Calculated properties

Within DFT-PBEsol, InAl2As3 (P3m1, trigonal) (-1% biaxial strain in the (0001) plane) is found to have a strain energy Es of 2.320 meV/atom and a half-trace of the in-plane stress tensor (compression negative) of -1.458 GPa. Within PET-MAD-S 1.6 (machine-learned potential), γ-copper(I) bromide (+0.8% uniaxial strain along [110]) is found to have a strain energy Es of 0.135 meV/atom and a uniaxial normal stress (compression negative) of 0.251 GPa. Within DFT-PBE, CdZnSeTe (P3m1) (-0.5% biaxial strain in the (0001) plane) is found to have a strain energy Es of 0.351 meV/atom and a half-trace of the in-plane stress tensor (compression negative) of -0.377 GPa. Ba2LaRuO6 (P-1) (+2% uniaxial strain along [100]) was studied in SevenNet-0 (machine-learned potential) (remark: doubtful), where its strain energy Es equals 0.584 meV/atom and its uniaxial normal stress (compression negative) equals 1.138 GPa. Sr2SiCO6 (R32) (+1% biaxial strain in the (0001) plane) was studied in PET-OMat-S (machine-learned potential), where its strain energy Es equals 1.086 meV/atom and its half-trace of the in-plane stress tensor (compression negative) equals 1.054 GPa. A 2D sheet of GeS (germanium monosulfide) (+1.2% biaxial strain in its plane) was studied in PET-MAD-S 1.6 (machine-learned potential), where its strain energy Es equals 1.665 meV/atom and its mean in-plane 2D stress (positive = tensile) equals 0.521 N/m. Within ADP (force field), hcp nickel (-1.6% biaxial strain in the (11-20) plane) is found to have a strain energy Es of 4.687 meV/atom and a half-trace of the in-plane stress tensor (compression negative) of -4.207 GPa. Within PET-OMat-S (machine-learned potential), Cd2ZnSeTe2 (Imm2, orthorhombic) (+2.25% shear strain between [010] and [001]) is found to have a strain energy Es of 1.059 meV/atom and a shear stress τ of 0.479 GPa.